DFT results

Within one-shot HSE06 on r2SCAN+rVV10 orbitals and geometries, a free-standing (001) film of 6 cation layers cut from monoclinic (P21/c) HfO2 (2×1 cell, bare, doped with 2 Sm for Hf and 1 O vacancy per 53 Å² cell, dopants in the middle layers) (remark: not checked against measurements; the doped film is only metastable) is found to have a solution energy (taking up bixbyite Sm2O3 and giving off monoclinic HfO2) of 0.845 eV per Sm. a free-standing (001) slab of monoclinic (P21/c) ZrO₂ with 6 cation layers (2 × 1 lateral supercell, no passivation, Sm_Zr ×2 and V_O ×1 per 54 Å² cell, dopants in the mid-slab layers) was studied in LDA on r2SCAN+rVV10 geometries (remark: not checked against measurements; the doped film is only metastable; includes a rearrangement of a face), where its solution energy (taking up bixbyite Sm2O3 and giving off monoclinic ZrO2) equals 0.230 eV per Sm and its magnitude of the change on doping in the vacuum-level step equals 0.52 eV. a self-supporting (101)-cut sheet of tetragonal anatase (I41/amd) TiO₂ made up of 6 layers of cations (2 × 1 lateral supercell, no passivation, Sm_Ti ×2 and V_O ×1 per 39 Å² cell, dopants in the mid-slab layers) was studied in one-shot HSE06 on r2SCAN+rVV10 orbitals and geometries (remark: not checked against measurements), where its solution energy (taking up bixbyite Sm2O3 and giving off rutile TiO2) equals 0.986 eV per Sm.